First-principles data

| Crystal | Space group | Case | Method | Remark | Work function Φ [eV] |
|---|---|---|---|---|---|
| Mn2IrAl | F-43m | (110) surface, 4.1 Å film | HSE06 | doubtful | 4.0 |